Calculations on the (010) surface of InAl3As4 [Cm] (6.1 Å film) with PBE (remark: doubtful: it includes the strain energy of another functional's geometry) yield a surface energy σ of 0.67 J/m2.
When NbC (Fm-3m) is measured, the mean surface energy is 2.35 J/m². With r2SCAN, we obtain for the (11-20) surface of NbC [P63/mmc] (7.8 Å film) (remark: doubtful: it includes the strain energy of another functional's geometry) a surface energy σ of 3.23 J/m2.
Calculations on the (110) face of Ti₂GaAl [Pmmm, No. 47] (4.6-Å-thick slab) with r2SCAN yield an electronic density of states near the Fermi level (within about 0.2 eV) of 1.398 states/eV per atom.
Calculations on a gold dopant on a nickel site in half-Heusler ScNiSb (1 in every 8 substituted) with PET-OMat-S (machine-learned potential) yield a substitution energy E_sub of 0.75 eV.
With PBE, we obtain for the (010) face of Ge₂N₂O [Cmc2₁, No. 36] (11.6-Å-thick slab) a calculated direct band gap of 1.957 eV.
Calculations on Mg₅Zn₂O₇ [P1̄, No. 2] with PBE0@PBE yield a calculated widest band gap in the vicinity of the Fermi level of 5.322 eV and a calculated electronic gap between occupied and empty levels of 5.322 eV.
Calculations on the (110) surface of K [Im-3m] (14.8 Å film) with PBEsol (remark: doubtful) yield a ⟨dNN⟩ of 4.465 angstrom and a shortest nearest-neighbor distance of 4.465 angstrom.
Calculations on the (112̄0) face of Ti₂CoCuSb₂ [R3m, No. 160] (4.2-Å-thick slab) with revPBE yield an electronic density of states near the Fermi level (within about 0.2 eV) of 1.537 states/eV per atom.
Calculations on In₂GaP₃ [I4̄m2, No. 119] with PBEsol+D3(BJ) (remark: doubtful: it includes the strain energy of another functional's geometry) yield a formation energy per atom of -0.19 eV atom⁻¹.
With HSEsol, we obtain for a 2D form of GeBi₂Se₂Te₂ [R3m, No. 160] (thickness 1 layer) (remark: doubtful) an ionisation energy of 5.11 eV.
With PBE, we obtain for a neutral K vacancy in K2As2SnS6 [P-3] (33-atom cell, from the pure elements) a defect formation enthalpy ΔHf of 3.19 eV.
With r2SCAN, we obtain for a neutral vacancy on the silicon sublattice (site 5 of 8) in Ge₃Si₄ [Cm, No. 8] (Si-rich case, periodic cell with 42 atoms) (remark: doubtful: it includes the strain energy of another functional's geometry) a defect formation enthalpy ΔHf of 3.52 eV.